DFT results

* Ag2MgSb in P4/mmm, No. 123: r2SCAN meta-GGA interband imaginary permittivity ε″ at 0.5 eV 1.6, interband imaginary permittivity ε″ at 0.75 eV 4.7, interband imaginary permittivity ε″ at 1 eV 7.9, interband imaginary permittivity ε″ at 1.25 eV 13, interband imaginary permittivity ε″ at 1.5 eV 16, interband imaginary permittivity ε″ at 2 eV 28
* Ag4MgCa2Ba in R-3m, No. 166: r2SCAN meta-GGA interband imaginary permittivity ε″ at 3 eV 1.9, interband imaginary permittivity ε″ at 5 eV 3.1
* SmAsS in Pnma, No. 62: r2SCAN meta-GGA interband imaginary permittivity ε″ at 3 eV 8.3, interband imaginary permittivity ε″ at 5 eV 9.8
* YMgIn in P63/mmc: r2SCAN meta-GGA interband imaginary permittivity ε″ at 0.5 eV 30, interband imaginary permittivity ε″ at 0.75 eV 33, interband imaginary permittivity ε″ at 1 eV 46, interband imaginary permittivity ε″ at 1.25 eV 27, interband imaginary permittivity ε″ at 1.5 eV 19, interband imaginary permittivity ε″ at 2 eV 13
* Mo6LiS8 in R-3, No. 148: r2SCAN meta-GGA interband imaginary permittivity ε″ at 3 eV 13, interband imaginary permittivity ε″ at 5 eV 9.8
* Au3LaSr in Cmcm, No. 63: r2SCAN meta-GGA interband imaginary permittivity ε″ at 0.5 eV 41, interband imaginary permittivity ε″ at 0.75 eV 37, interband imaginary permittivity ε″ at 1 eV 33, interband imaginary permittivity ε″ at 1.25 eV 26, interband imaginary permittivity ε″ at 1.5 eV 19, interband imaginary permittivity ε″ at 2 eV 10
* Y3Zr2TaN6 in C2/m: r2SCAN meta-GGA interband imaginary permittivity ε″ at 3 eV 2.1, interband imaginary permittivity ε″ at 5 eV 3.4
* GaFe3As in P-6m2, No. 187: r2SCAN meta-GGA interband imaginary permittivity ε″ at 0.5 eV 34, interband imaginary permittivity ε″ at 0.75 eV 21, interband imaginary permittivity ε″ at 1 eV 22, interband imaginary permittivity ε″ at 1.25 eV 25, interband imaginary permittivity ε″ at 1.5 eV 27, interband imaginary permittivity ε″ at 2 eV 20
* BaMg2GaGe in I4mm: r2SCAN meta-GGA interband imaginary permittivity ε″ at 0.5 eV 10, interband imaginary permittivity ε″ at 0.75 eV 11, interband imaginary permittivity ε″ at 1 eV 19, interband imaginary permittivity ε″ at 1.25 eV 21, interband imaginary permittivity ε″ at 1.5 eV 21, interband imaginary permittivity ε″ at 2 eV 16
* AlPtSm in Pnma, No. 62: r2SCAN meta-GGA interband imaginary permittivity ε″ at 3 eV 9.4, interband imaginary permittivity ε″ at 5 eV 8.4
* Nd2Zn5Pb in Cmcm: r2SCAN meta-GGA interband imaginary permittivity ε″ at 0.5 eV 65, interband imaginary permittivity ε″ at 0.75 eV 42, interband imaginary permittivity ε″ at 1 eV 34, interband imaginary permittivity ε″ at 1.25 eV 31, interband imaginary permittivity ε″ at 1.5 eV 27, interband imaginary permittivity ε″ at 2 eV 18
* Mg7Y3 in C2/m, No. 12: r2SCAN meta-GGA interband imaginary permittivity ε″ at 0.5 eV 78, interband imaginary permittivity ε″ at 0.75 eV 47, interband imaginary permittivity ε″ at 1 eV 34, interband imaginary permittivity ε″ at 1.25 eV 24, interband imaginary permittivity ε″ at 1.5 eV 22, interband imaginary permittivity ε″ at 2 eV 17
* Ti4SiPN2 in P-6m2, No. 187: r2SCAN meta-GGA interband imaginary permittivity ε″ at 0.5 eV 68, interband imaginary permittivity ε″ at 0.75 eV 38, interband imaginary permittivity ε″ at 1 eV 32, interband imaginary permittivity ε″ at 1.25 eV 35, interband imaginary permittivity ε″ at 1.5 eV 29, interband imaginary permittivity ε″ at 2 eV 25
* AlRhRuSi in F-43m, No. 216: r2SCAN meta-GGA interband imaginary permittivity ε″ at 3 eV 15, interband imaginary permittivity ε″ at 5 eV 7.4
* Y3Pt3Al8 in C2/m: r2SCAN meta-GGA interband imaginary permittivity ε″ at 0.5 eV 64, interband imaginary permittivity ε″ at 0.75 eV 40, interband imaginary permittivity ε″ at 1 eV 36, interband imaginary permittivity ε″ at 1.25 eV 35, interband imaginary permittivity ε″ at 1.5 eV 30, interband imaginary permittivity ε″ at 2 eV 20
* GaAg3Sr4 in Pmm2, No. 25: r2SCAN meta-GGA interband imaginary permittivity ε″ at 3 eV 5.4, interband imaginary permittivity ε″ at 5 eV 3.0